First-principles data

m-phase ZrO2(010) film between TiN(001) contacts with 5.5 added oxygen atoms per square nanometer, Ti vacancy (4.3 Å into the electrode from the electrode's outer plane; nearest its centre are N at 2.2 Å, N at 2.2 Å and N at 2.2 Å) in a stack by PBEsol on r²SCAN geometries (remark: atoms' shifts narrowly missed their lab check; one small model of the interface) -> defect-induced Ti 2p BE shift in the initial-state approximation (one atom, 3.0 Å from the defect center) 0.05 eV